compound	system	theory	remark	result
clean Si(001)-2×1, with its top layer of Ge	reaction C (adatom) + Ge (top layer) → C (top layer) + Ge (adatom) (incorporation of an adatom), 2.36 nm² cell	HSE06-D3(BJ)//r2SCAN+rVV10	not checked against measurements; includes a rearrangement of the surface	ΔE of incorporation (negative = energetically favorable) -1.60 eV
adsorbate-free As-terminated Si(001) surface with 2×1 periodicity	reaction C (adatom) + As (top layer) → C (top layer) + As (adatom) (incorporation of an adatom), lateral cell area of 2.36 nm²	rev-vdW-DF2//r2SCAN+rVV10	not checked against measurements	ΔE of incorporation (negative = energetically favorable) -0.69 eV
clean Si(001)-2×1, strained by +1.5% in its plane	reaction N (adatom) + Si (top layer) → N (top layer) + Si (adatom) (incorporation of an adatom), 2.44 nm² cell	RPBE//r2SCAN+rVV10	not checked against measurements; a bare dimer is flat rather than buckled in some state; on this stretched face a flat dimer may be lower	ΔE of incorporation (negative = energetically favorable) 0.10 eV
adsorbate-free GaN(10-10)	reaction Mg (adatom) + Ga (top layer) → Mg (top layer) + Ga (adatom) (incorporation of an adatom), lateral cell area of 1.32 nm²	rev-vdW-DF2//r2SCAN+rVV10	not checked against measurements	ΔE of incorporation (negative = energetically favorable) -0.99 eV
clean InN(10-10)	reaction Be (adatom) + In (top layer) → Be (top layer) + In (adatom) (incorporation of an adatom), 1.61 nm² cell	r2SCAN+rVV10	not checked against measurements; a carrier lies partly on the slab's underside	ΔE of incorporation (negative = energetically favorable) -1.50 eV
clean AlAs(110)	reaction Si (adatom) + Al (top layer) → Si (top layer) + Al (adatom) (incorporation of an adatom), 1.36 nm² cell	r2SCAN+rVV10	not checked against measurements	ΔE of incorporation (negative = energetically favorable) 0.01 eV
clean Si(001)-2×1, strained by +1.5% in its plane	reaction Sb (adatom) + Si (top layer) → Sb (top layer) + Si (adatom) (incorporation of an adatom), 2.44 nm² cell	rev-vdW-DF2//r2SCAN+rVV10	not checked against measurements	ΔE of incorporation (negative = energetically favorable) -0.28 eV
adsorbate-free Si(001)-(2×1)	reaction Ge (adatom) + Si (top layer) → Ge (top layer) + Si (adatom) (incorporation of an adatom), lateral cell area of 2.36 nm²	r2SCAN+rVV10	not checked against measurements	ΔE of incorporation (negative = energetically favorable) 0.02 eV
clean Si(001)-2×1, with its top layer of As	reaction P (adatom) + As (top layer) → P (top layer) + As (adatom) (incorporation of an adatom), 2.36 nm² cell	rev-vdW-DF2//r2SCAN+rVV10	not checked against measurements	ΔE of incorporation (negative = energetically favorable) -0.26 eV
clean Si(001)-2×1, with its top layer of Sb	reaction Al (adatom) + Sb (top layer) → Al (top layer) + Sb (adatom) (incorporation of an adatom), lateral cell size 2.36 nm²	r2SCAN+rVV10	not checked against measurements	incorporation energy (negative if favourable) 0.03 eV
clean AlN(11-20)	reaction Sc (adatom) + Al (top layer) → Sc (top layer) + Al (adatom) (incorporation of an adatom), 1.07 nm² cell	rev-vdW-DF2//r2SCAN+rVV10	not checked against measurements; includes a rearrangement of the surface	ΔE of incorporation (negative = energetically favorable) -1.44 eV
clean Si(001)-(2×1) under +1.5% biaxial strain	reaction C (adatom) + Si (top layer) → C (top layer) + Si (adatom) (incorporation of an adatom), lateral cell area of 2.44 nm²	rev-vdW-DF2//r2SCAN+rVV10	not checked against measurements; a bare dimer is flat rather than buckled in some state; on this stretched face a flat dimer may be lower	ΔE of incorporation (negative = energetically favorable) -0.57 eV
clean AlAs(110)	reaction Ga (adatom) + Al (top layer) → Ga (top layer) + Al (adatom) (incorporation of an adatom), 1.36 nm² cell	HSE06-D3(BJ)//r2SCAN+rVV10	not checked against measurements; includes a rearrangement of the surface	ΔE of incorporation (negative = energetically favorable) 0.66 eV
clean Si(001)-2×1, with its top layer of Ge	reaction Te (adatom) + Ge (top layer) → Te (top layer) + Ge (adatom) (incorporation of an adatom), lateral cell size 2.36 nm²	HSE06-D3(BJ)//r2SCAN+rVV10	not checked against measurements; includes a rearrangement of the surface	incorporation energy (negative if favourable) -0.35 eV
clean Si(001)-(2×1) under +1.5% biaxial strain	reaction In (adatom) + Si (top layer) → In (top layer) + Si (adatom) (incorporation of an adatom), lateral cell area of 2.44 nm²	HSE06-D3(BJ)//r2SCAN+rVV10	not checked against measurements; includes a change in the dimers' buckling and spins	ΔE of incorporation (negative = energetically favorable) 0.41 eV
clean Si(001)-2×1	reaction Pb (adatom) + Si (top layer) → Pb (top layer) + Si (adatom) (incorporation of an adatom), 2.36 nm² cell	RPBE//r2SCAN+rVV10	not checked against measurements	ΔE of incorporation (negative = energetically favorable) 0.35 eV